r²SCAN+rVV10 with HSE06 band edges gives barium (110) in contact with yttrium oxyfluoride (0001) an n-type SBH of 0.91 eV.

r²SCAN+rVV10 predicts that a sodium iodide (100)/cubic cadmium selenide (110) stack has a W_sep of 0.19 J m-2, a minimum interfacial distance of 3.08 Å and an interfacial dipole energy of -0.66 eV.